HSE06 run on monoclinic HfO2 (space group P21/c), Ca on Hf's site next to Ti on Hf's site, charge -1, spin 1/2, about C1 symmetry, nucleus: Hf with 7 O at 2.02 to 2.28 Å, 2.15 Å from the atom with the most spin (remark: this charge is never the stable one; the isotropic part lacks core polarization) finished: ¹⁷⁷Hf Fermi contact hyperfine interaction = -9.37 MHz, ¹⁷⁷Hf dipolar HFC A_dip (A∥ = A_iso + 2A_dip) = 0.99 MHz
HSE06 run on zircon-type hafnium(IV) silicate, P_Si-N_O pair, charge +1, spin 1/2, about Cs symmetry, nucleus: Hf with 7 O at 2.07 to 2.29 Å and 1 N at 2.24 Å, 2.24 Å from the atom with the most spin (remark: the isotropic part lacks core polarization) finished: ¹⁷⁷Hf Fermi contact hyperfine interaction = -18.6 MHz, ¹⁷⁷Hf dipolar HFC A_dip (A∥ = A_iso + 2A_dip) = -1.13 MHz